Within r2SCAN meta-GGA, SrZn(CO<sub>3</sub>)<sub>2</sub> [#118] is found to have an ion-clamped dielectric constant (r²SCAN) of 2.57.

Within r2SCAN meta-GGA, KMn<sub>4</sub>Ru<sub>2</sub>Te<sub>2</sub> [#139] is found to have a lattice mismatch strain on Fe(001) (best symmetry-preserving match) of 0.9 %, an area of the smallest cell lattice-matched to iron (001) to within 2% of 16 Å² and an epitaxial strain on Fe(001) (best simple match) of 0.9 %.

Within DFT (PBE), CaMn<sub>2</sub>Si<sub>2</sub> [#139] is found to have a formation energy from the elements of -0.40 eV/atom.

BaSrAl<sub>2</sub>O<sub>5</sub> [#123] was studied in r2SCAN meta-GGA, where its mean atomic volume equals 12.5 A^3/atom.